{"formula": "intermetallic NiZn3", "sg": "I4/mmm", "xc": "revTPSS", "density of states within about 0.2 eV of the Fermi level [states/eV per atom]": 0.280, "mean Fermi velocity [10⁵ m/s]": 8.076}
{"formula": "C3H3BrN2Se3", "sg": "P2_1/m", "xc": "rVV10", "remark": "without LO-TO splitting", "highest zone-center phonon frequency [cm⁻¹]": 3068}
{"formula": "Nb4Ba2LiNaO12", "sg": "I4/mmm", "case": "at 6 GPa", "xc": "PBEsol", "volume [Å³ per atom]": 12}
{"formula": "AsFCl2", "sg": "Cm", "case": "at 2 GPa", "xc": "PBE0", "calculated smallest direct gap [eV]": 5.059}
{"formula": "HgCN2", "sg": "P2_1/c", "xc": "HSE06", "calculated band gap [eV]": 3.1}
{"formula": "mercury iodide HgI", "sg": "I4/mmm", "case": "at 2 GPa", "xc": "r²SCAN", "calculated smallest direct gap [eV]": 2.061}
{"formula": "Ti2HfS4Se2", "sg": "Cm", "xc": "rev-vdW-DF2", "volume [Å³ per atom]": 21}
{"formula": "La3GeS2", "sg": "C2/m", "case": "C2/m order", "xc": "PET-OMAD-S (machine-learned potential)", "volume [Å³ per atom]": 27}